Calculated properties

Task: estimate the TM result for the (0001) surface of RhPd (space group P-3m1) (8.9 Å film).
Answer: work function 5.15 eV

Q: What does r2SCAN give for neutral antisite P on the As sublattice in Ta<sub>5</sub>As<sub>2</sub>P<sub>3</sub> (space group P-6m2, No. 187) (pure-element reservoirs, 30-atom supercell)?
A: The formation energy is -0.68 eV.